Simulation summary

formula & space group & system & functional & remark & ¹⁹⁵Pt dipolar hyperfine constant A_dip (A_∥ = A_iso + 2A_dip) [MHz] \\
\hline
beta-Si₃N₄ & P6₃/m, No. 176 & platinum interstitial, charge -1, spin 1/2, about C3h symmetry, nucleus: Pt with 9 N at 2.55 to 2.93 Å and 3 Si at 2.58 Å, part of the defect and with the most spin & PBEsol on HSE06 geometries & transition-metal guests' couplings missed their lab check; this charge is never the stable one; the orbital term is left out, and may be large & 8.73 \\